## Sc3InN4 (Pm-3m)
GGA-PBEsol results
remark: doubtful: it includes the strain energy of another functional's geometry
energy of mixing from InN and ScN in the Fm-3m structure: 56.62 meV/atom